Simulation summary

- L12 Ti₃Al (space group Pm3̄m, No. 221): r2SCAN meta-GGA absolute DOS spin polarization at E_F 0.00 %